{"formula": "Te8S", "sg": "No. 5", "case": "(100) face, d_slab = 3.7 Å", "xc": "PBE", "conduction band minimum below the vacuum level [eV]": 3.65}
{"formula": "ordered Sc0.5In0.5N", "sg": "No. 141", "case": "(001) face, d_slab = 6.8 Å", "xc": "PBEsol", "conduction band minimum below the vacuum level [eV]": 3.74}
{"formula": "ordered SnS1.5Se0.5", "sg": "No. 8", "case": "two-dimensional crystal, 1 monolayer", "xc": "PBE+D3(BJ)", "remark": "doubtful", "conduction band minimum below the vacuum level [eV]": 5.15}
{"formula": "α-SnO", "case": "two-dimensional crystal, 3L", "xc": "r2SCAN+D3(BJ)", "conduction band minimum below the vacuum level [eV]": 3.78, "experimental value": "SnO (P4/nmm): electron affinity = 3.8 eV (printed film about 4 nm thick, UPS)"}
{"formula": "PbMgSe2", "sg": "No. 166", "case": "(11-20) face, d_slab = 4.1 Å", "xc": "HSE06@PBE", "conduction band minimum below the vacuum level [eV]": 2.77}
{"formula": "CaCN2", "sg": "No. 166", "case": "(11-20) face, d_slab = 5.6 Å", "xc": "r2SCAN", "conduction band minimum below the vacuum level [eV]": 1.29}
{"formula": "AlGa5As6", "sg": "No. 8", "case": "(010) face, d_slab = 12.2 Å", "xc": "PBE", "conduction band minimum below the vacuum level [eV]": 4.01}
{"formula": "ordered Mg0.5Zn0.5O", "sg": "No. 166", "case": "(11-20) face, d_slab = 7.4 Å", "xc": "HSE06@PBE", "conduction band minimum below the vacuum level [eV]": 3.33}